Calculated properties

GGA-PBEsol run on AuCu2Zn(110) (No. 47), 17.4-Å-thick slab finished: surface energy γ = 1.24 J m⁻²
HSE06 run on CaScZn4 (No. 216), Hf atom occupying a Sc lattice site (Hf_{Sc}), 1 of 4 replaced finished: density of states N(E) averaged over approximately EF ± 0.4 eV = 0.428 states/eV per atom